Within r²SCAN, LiGeTaO$_{5}$ [P2$_{1}$/c] is found to have an electron density-of-states effective mass of 2.5 m_0, a conduction band effective density of states N$_{c}$ at 300 K of 9.9e+19 per cm³, a ΔE to next CB of 0.00 eV, a valence-band hole effective mass of 3.4 m_0, a m$_{h}$* (DOS) of 7.6 m_0 and a N$_{v}$ at 300 K of 5.3e+20 per cm³.
Within r²SCAN, MgZnSe$_{2}$ [P3m1] is found to have an electron density-of-states effective mass of 0.14 m_0, a conduction band effective density of states N$_{c}$ at 300 K of 1.4e+18 per cm³, a ΔE to next CB of 2.65 eV, a valence-band hole effective mass of 1.6 m_0, a m$_{h}$* (DOS) of 3.2 m_0 and a N$_{v}$ at 300 K of 1.4e+20 per cm³.
C$_{15}$H$_{13}$NO [Cc] was studied in r2SCAN+rVV10, where its electron density-of-states effective mass equals 4.2 m_0, its conduction band effective density of states N$_{c}$ at 300 K equals 2.2e+20 per cm³, its ΔE to next CB equals 0.00 eV, its valence-band hole effective mass equals 3.6 m_0, its m$_{h}$* (DOS) equals 5.4 m_0 and its N$_{v}$ at 300 K equals 3.1e+20 per cm³.
Within r2SCAN+rVV10, Cs(NH$_{3}$)$_{2}$NH$_{2}$ [C222$_{1}$] is found to have an electron density-of-states effective mass of 0.47 m_0, a conduction band effective density of states N$_{c}$ at 300 K of 8e+18 per cm³, a ΔE to next CB of 2.08 eV, a valence-band hole effective mass of 5.3 m_0, a m$_{h}$* (DOS) of 8.5 m_0 and a N$_{v}$ at 300 K of 6.2e+20 per cm³.
Within r²SCAN, CrN [P63/mmc] is found to have an electron density-of-states effective mass of 6.1 m_0, a conduction band effective density of states N$_{c}$ at 300 K of 3.8e+20 per cm³, a ΔE to next CB (same spin) of 0.00 eV, a valence-band hole effective mass of 2.7 m_0, a m$_{h}$* (DOS) of 5.7 m_0 and a N$_{v}$ at 300 K of 3.4e+20 per cm³.
K$_{2}$CeSc$_{2}$S$_{6}$ [C2/m] was studied in r2SCAN+rVV10, where its electron density-of-states effective mass equals 36 m_0, its conduction band effective density of states N$_{c}$ at 300 K equals 5.3e+21 per cm³, its ΔE to next CB equals 0.15 eV, its valence-band hole effective mass equals 1.3 m_0, its m$_{h}$* (DOS) equals 2.6 m_0 and its N$_{v}$ at 300 K equals 1.1e+20 per cm³.
Fr$_{3}$GaF$_{6}$ [Fm$\bar{3}$m] was studied in r²SCAN, where its electron density-of-states effective mass equals 0.37 m_0, its conduction band effective density of states N$_{c}$ at 300 K equals 5.5e+18 per cm³, its ΔE to next CB equals 1.86 eV, its valence-band hole effective mass equals 2.7 m_0, its m$_{h}$* (DOS) equals 15 m_0 and its N$_{v}$ at 300 K equals 1.4e+21 per cm³.
CoMn$_{2}$O$_{4}$ [P4$_{1}$] was studied in r2SCAN+U, where its electron density-of-states effective mass equals 1.1 m_0, its conduction band effective density of states N$_{c}$ at 300 K equals 3e+19 per cm³, its ΔE to next CB (same spin) equals 0.05 eV, its energy separation to the opposite-spin conduction band minimum equals 1.23 eV, its valence-band hole effective mass equals 3.3 m_0 and its m$_{h}$* (DOS) equals 3.4 m_0.